Calculated properties

Rb<sub>2</sub>K<sub>2</sub>BeAsP (space group #160), -3% axial strain in the [11-20] direction; DFT (PBEsol) (remark: without LO-TO splitting); top optical phonon 824 cm⁻¹
Rb<sub>2</sub>AuBi (space group #63); DFT (r2SCAN) (remark: without LO-TO splitting); top optical phonon 147 cm⁻¹
TaVGa (space group #74), ε<sub>biax</sub> = +1% in the (100) plane, all other strains zero; DFT (PBEsol) (remark: without LO-TO splitting); top optical phonon 392 cm⁻¹
TiRh<sub>2</sub> (space group #65), +0.5% (001) biaxial strain; hybrid DFT (HSE06) (remark: without LO-TO splitting); top optical phonon 286 cm⁻¹
InSbS<sub>4</sub> (space group #10), uniaxially strained by -1.5% along [010], zero transverse strain; optPBE-vdW (remark: without LO-TO splitting); top optical phonon 328 cm⁻¹
Ruddlesden-Popper K<sub>3</sub>Zn<sub>2</sub>F<sub>7</sub>, +2.4% (100) biaxial strain; DFT (r2SCAN) (remark: without LO-TO splitting); top optical phonon 459 cm⁻¹
ZrTi2Ag (space group P4/mmm); DFT (PBEsol) (remark: without LO-TO splitting); top optical phonon 244 cm⁻¹
GaBrI2 (space group C2/m), at 4.5 GPa; rVV10 (remark: without LO-TO splitting); top optical phonon 281 cm⁻¹